intergranular diffusion of Zn along the Σ5 (310)[001] symmetrical tilt boundary in fcc Cu was studied in DFT-r2SCAN (remark: this method missed its lab check), where its activation energy for migration of the Zn–vacancy pair on Cu sites along [001] equals 0.65 eV, its activation energy for migration of the Zn–vacancy pair on Cu sites along [1-30] equals 0.75 eV and its Em^[001] (Zn interstitial/interstitialcy) equals 0.50 eV.